First-principles data

1. InGaZnO$_{4}$ in a low-density amorphous state at 4.75 g/cm³, O atom (bonded to 1 In, 1 Ga and 1 Zn; 3.28 Å from the defect) at interstitial H (charge -1; as H on metal; nearest metals Ga at 1.6 Å, Zn at 2.4 Å, Ga at 3.3 Å, Zn at 3.4 Å and Zn at 3.5 Å): DFT-r2SCAN (remark: not checked against measurements; a learned potential made the glass; usually not the lowest form at this charge; without the cell's charged background, about 0.2 eV higher per unit of positive charge; with the core hole its sign may differ) initial-state O 1s binding-energy shift (relative to its element's mean in the defect-free film) -0.20 eV, initial-state O 1s binding-energy shift (relative to the same atom without the defect) -0.06 eV